First-principles data

| crystal | symmetry | system | theory | remark | result |
|---|---|---|---|---|---|
| diamond cubic Si | Fd-3m | interstitial B, in its lowest form at each charge | DFT (r2SCAN) | - | Ω_rel for q = +1 with E_F at the valence-band maximum -3.6 Å^3; relaxation volume of the defect with charge +1, electron chemical potential at the CBM -6.4 Å^3; strain derivative of the defect formation energy, dE_f/dε, for biaxial tension in the (001) plane, q = +1, E_F at the VBM 27 meV/%; rate of change of the formation energy with uniaxial-stress tensile strain along [110], q = +1, Fermi energy at the valence band edge, lowest value over orientations 4 meV/%; max ∂E_form/∂ε for [110] uniaxial stress, tension positive, maximum taken over orientations, charge state q = +1, ε_F = VBM 22 meV/% |
| InGaZnO4 | P2/m | Li on Zn's site next to N on O's site, Ga and Zn ordered in rows, charge +1, spin 1/2, on the O site with 2 Ga and 2 Zn at a mean 2.03 Å, about C1 symmetry, nucleus: O with 1 N at 1.35 Å and 1 In at 2.16 Å, 1.35 Å from the atom with the most spin | hybrid DFT (HSE06) | this charge is never the stable one | smallest-magnitude principal value of the ¹⁷O hyperfine tensor 26.1 MHz; oxygen-17 hyperfine interaction tensor eigenvalue with the middle absolute value 28.9 MHz; ¹⁷O HFC principal value A_ii (greatest in magnitude) -162 MHz; A_iso^core(¹⁷O) 52.5 MHz |
| alpha-quartz SiO2 | - | C_O, q = -1, point group C1 | DFT (r2SCAN) | - | average C–Si bond length over 2 bonds to the defect C 1.746 Å; total magnetic moment (spin contribution) 1 μB |
| clean, flat bcc Mo(111) surface | - | (1×1) slab | PBEsol + Boltzmann transport | the same calculation in r2SCAN missed its lab check | surface diffuseness 1 − p (0 = fully specular) 0.940; surface-scattering contribution to the resistivity–thickness product per surface, thick-film limit 10.58 μΩ cm nm; pre-relaxation diffuseness 1 - p of electron scattering (0 if perfectly specular) 0.891; excess resistivity × film thickness per surface, thick-film limit, assuming completely diffuse surface scattering 11.25 μΩ cm nm |
| the third intermediate in the aqueous cleavage of the Nb-O bond of NbO(OH)2-ONbO(OH)2 (a cluster model of Nb2O5) by HF2⁻ | - | 3 further explicit waters, etchant at 1 mol/L, a path on which the metal first binds the new group; at this point: with the bond whole and a new group other than water on the metal | ωB97M-V/SMD//B3LYP-D4 | - | bond order (Wiberg) of the Nb–O linkage to the departing fragment 0.47; IAO partial charge of the central Nb 1.88 e; leaving-oxygen IAO charge -0.83 e |
| Ru | P6_3/mmc | P substituting for Ru at the unstable stacking fault for 1/3[1-100] slip on (0001) | DFT (r2SCAN) | - | phosphorus Bader net charge at the nearest site to the fault plane -0.38 e; shortest interatomic distance from P at the site adjacent to the fault plane (closest site) 2.545 Å; phosphorus Bader net charge away from the fault (bulk-like site) -0.37 e; shortest interatomic distance to P at a site far from the fault 2.619 Å; defect relaxation volume away from the fault, in the bulk-like region -1.4 Å^3 |
| aqueous conversion of [CaCl(OH)(H2O)5] (distorted pentagonal bipyramidal, singlet) to [CaCl(OH)(H2O)4] (octahedral, singlet) | - | mass-balanced with liquid-phase water | r2SCAN-D4/SMD//B3LYP-D4 with no outer waters | not checked against measurements | Gibbs energy change under standard-state conditions at 25 °C -2.7 kJ mol⁻¹ |
| amorphous Si3N4 with 4.3 NH2 and 4.3 NH per nm² | - | C atom (in C4F5; bonded to 2 C and F; C-C 1.35 to 1.43 Å, C-F 1.36 Å) of reacted hexafluorobutadiene (split into C4F5 (on N) and F (on Si)), coverage 0.86 per nm² | PBEsol ΔSCF on r2SCAN+rVV10 geometries | not checked against measurements; one small patch, and a learned potential made the glass; the surface is metastable, as it has a lower form; other products may be lower | core-level C 1s binding-energy shift (relative to C bonded to 2 C and F in gaseous C4F6) -3.57 eV |
| monoclinic HfO2 | - | F_O-S_O complex, O site (3 × Hf, 2.04–2.14 Å), q = +1 | DFT (r2SCAN) | - | Bader charge of one Hf atom 3.7 Å from the defect center 2.56 e; Bader charge of one O atom 3.9 Å from the defect center -1.35 e; Bader charge of one O atom 4.4 Å from the defect center -1.34 e; Bader charge of one O atom 5.6 Å from the defect center -1.33 e |
| scission of surface-bound P(CH3)3 into surface-bound P(CH3)2 and CH3 on Cu(111) | - | - | RPBE//rev-vdW-DF2 | - | barrier height from the adsorbed reactant to the transition state 1.84 eV; apparent activation energy relative to the gas-phase reactant 1.35 eV |
| the aqueous cleavage of the Si-F bond of SiH(SiH3)2-F (a cluster model of silicon after a halogen's etch) by acid hydrolysis with H3O⁺ | - | 3 further explicit waters, etchant at 1 mol/L, associative path | r2SCAN-D4/SMD//B3LYP-D4 | this method missed its lab check; probably too high, as the hydronium must stay beside the bond | Gibbs energy change ΔG for forming the prereaction complex from the separated reactants at 25 °C 32.9 kJ mol⁻¹; Gibbs free energy of the intermediate (adduct) relative to the separated reactants at 25 °C 62.2 kJ mol⁻¹; Gibbs free energy of TS2 (Si–F bond cleavage with 2 H transfers) relative to the separated reactants at 25 °C 84.8 kJ mol⁻¹; ΔG(separated reactants → product complex) at 25 °C 56.8 kJ mol⁻¹ |
| interstitial H at the coincidence interface of C54 TiSi2(001) with bcc Ta(110) | - | one solute atom per 1.18 nm², matched at 6:15 surface cells, rotated by 10.7°, Ta strained by 1.6% and 0.2%, with a the shortest axis and c the longest | DFT (r2SCAN) | not checked against measurements; an idealized interface, with no sites tried inside the Ta; the conductor would break within itself first | free-surface segregation energy from an interstitial site in bulk TiSi2 (negative if bound), solute on the TiSi2 fracture surface -0.80 eV |
| zinc blende AlAs | - | Hf_Al | DFT (r2SCAN) | - | Bader charge on Hf for defect charge state q = +1 1.85 e |
| gas-phase dissociative electron attachment e⁻ + InMeI → InI⁻ + CH3 | - | - | ωB97M-V//ωB97X-D3(BJ) | not checked against measurements | thermochemical threshold at 0 K 0.02 eV |